monoclinic HfO$_2$, pair made of a sulfur-on-oxygen substitution and a scandium-on-hafnium substitution, charge 0, spin 1/2, on the O site with 3 Hf at a mean 2.08 Å, about C1 symmetry, nucleus: O with 2 Hf at 2.04 to 2.07 Å and 1 Sc at 2.25 Å, 2.35 Å from the atom with the most spin by DD-PBE0 on HSE06 geometries (remark: this charge is never the stable one) → ¹⁷O Fermi contact term -55.2 MHz, ¹⁷O anisotropic HFCC A$_{aniso}$ (A∥ = A$_{iso}$ + 2A_aniso) -45.9 MHz, ¹⁷O quadrupole coupling constant -3.54 MHz, integrated spin magnetization in the atom's Voronoi volume 0.276 electrons
HfO$_4$Zr in Pc, pair made of a gallium-on-hafnium substitution and a gallium-on-hafnium substitution, polar orthorhombic phase, Hf and Zr in alternate (001) planes, charge -1, spin 1/2, about C1 symmetry, nucleus: O with 1 Hf at 2.04 Å, 1 Ga at 2.16 Å, 1 Zr at 2.16 Å and 1 O at 2.27 Å, 2.27 Å from the atom with the most spin by DD-PBE0 on HSE06 geometries (remark: this charge is never the stable one) → ¹⁷O Fermi contact term -62.7 MHz, ¹⁷O anisotropic HFCC A$_{aniso}$ (A∥ = A$_{iso}$ + 2A_aniso) -44.2 MHz, ¹⁷O quadrupole coupling constant -3.56 MHz, integrated spin magnetization in the atom's Voronoi volume 0.268 electrons
alpha-quartz O$_2$Si in P3$_2$21, pair made of a zirconium-on-silicon substitution and interstitial lithium, charge 0, spin 1/2, about C2 symmetry, nucleus: O with 1 Si at 1.58 Å, 1 Li at 1.82 Å and 1 Zr at 2.08 Å, 2.08 Å from the atom with the most spin, mean of 2 alike by r2SCAN on HSE06 geometries (remark: in a test radical the isotropic part was over 25% off the all-electron value) → ¹⁷O Fermi contact term -15.1 MHz, ¹⁷O anisotropic HFCC A$_{aniso}$ (A∥ = A$_{iso}$ + 2A_aniso) -4.55 MHz
sapphire (Al$_2$O$_3$), pair made of a carbon-on-aluminum substitution and a fluorine-on-oxygen substitution, charge +1, spin 1/2, about C1 symmetry, nucleus: O with 1 C at 1.39 Å and 3 Al at 1.97 to 2.19 Å, 1.39 Å from the atom with the most spin by r2SCAN on HSE06 geometries (remark: in a test radical the isotropic part was over 25% off the all-electron value) → ¹⁷O Fermi contact term -21.9 MHz, ¹⁷O anisotropic HFCC A$_{aniso}$ (A∥ = A$_{iso}$ + 2A_aniso) -13.9 MHz
monoclinic ZrO2 in P21/c, Cl on O's site next to Hf on Zr's site, charge 0, spin 1/2, on the O site with 3 Zr at a mean 2.09 Å, about C1 symmetry, nucleus: O with 4 Zr at 2.10 to 2.30 Å, 2.1 Å from the atom with the most spin by PBEsol on HSE06 geometries → ¹⁷O Fermi contact term 2.37 MHz, ¹⁷O anisotropic HFCC A$_{aniso}$ (A∥ = A$_{iso}$ + 2A_aniso) -5.69 MHz, ¹⁷O quadrupole coupling constant -0.36 MHz, integrated spin magnetization in the atom's Voronoi volume 0.065 electrons
rutile GeO$_2$ in P4$_2$/mnm, rhodium-on-germanium substitution, charge +1, spin 1, about D2h symmetry, nucleus: O with 2 Ge at 1.89 to 1.95 Å and 1 Rh at 1.91 Å, 1.91 Å from the atom with the most spin, mean of 4 alike by r2SCAN on HSE06 geometries (remark: in a test radical the isotropic part was over 25% off the all-electron value) → ¹⁷O Fermi contact term -10.6 MHz, ¹⁷O anisotropic HFCC A$_{aniso}$ (A∥ = A$_{iso}$ + 2A_aniso) -13.8 MHz
rutile O$_2$Ti in P4$_2$/mnm, technetium-on-titanium substitution, charge +2, spin 1/2, about C2 symmetry, nucleus: O with 1 Tc at 1.74 Å and 2 Ti at 2.20 Å, 1.74 Å from the atom with the most spin by DD-PBE0 on HSE06 geometries → ¹⁷O Fermi contact term 2.80 MHz, ¹⁷O anisotropic HFCC A$_{aniso}$ (A∥ = A$_{iso}$ + 2A_aniso) 2.12 MHz, ¹⁷O quadrupole coupling constant -0.77 MHz, integrated spin magnetization in the atom's Voronoi volume -0.026 electrons
β-Ga$_2$O$_3$ in C2/m, pair made of a calcium-on-gallium substitution and a tin-on-gallium substitution, charge +1, spin 1/2, on the Ga site with 6 O at a mean 2.00 Å and the Ga site with 6 O at a mean 2.00 Å, about C1 symmetry, nucleus: O with 3 Ga at 1.86 to 1.95 Å, 2.76 Å from the atom with the most spin by DD-PBE0 on HSE06 geometries → ¹⁷O Fermi contact term -8.59 MHz, ¹⁷O anisotropic HFCC A$_{aniso}$ (A∥ = A$_{iso}$ + 2A_aniso) -7.25 MHz, ¹⁷O quadrupole coupling constant 6.69 MHz, integrated spin magnetization in the atom's Voronoi volume 0.038 electrons
B1 MgO, pair made of a nitrogen-on-oxygen substitution and a nitrogen-on-oxygen substitution, charge +2, spin 1, about D2h symmetry, nucleus: O with 6 Mg at 2.09 to 2.17 Å, 2.72 Å from the atom with the most spin, mean of 4 alike by PBEsol on HSE06 geometries → ¹⁷O Fermi contact term 1.34 MHz, ¹⁷O anisotropic HFCC A$_{aniso}$ (A∥ = A$_{iso}$ + 2A_aniso) -1.73 MHz, ¹⁷O quadrupole coupling constant 1.21 MHz, integrated spin magnetization in the atom's Voronoi volume 0.021 electrons
tetragonal HfO$_4$Si in I4$_1$/amd, pair made of an aluminum-on-silicon substitution and a fluorine-on-oxygen substitution, charge -1, spin 1/2, about Cs symmetry, nucleus: O with 1 Si at 1.60 Å and 2 Hf at 2.18 to 2.19 Å, 2.18 Å from the atom with the most spin, mean of 2 alike by DD-PBE0 on HSE06 geometries (remark: this charge is never the stable one) → ¹⁷O Fermi contact term 7.35 MHz, ¹⁷O anisotropic HFCC A$_{aniso}$ (A∥ = A$_{iso}$ + 2A_aniso) -1.88 MHz, integrated spin magnetization in the atom's Voronoi volume 0.048 electrons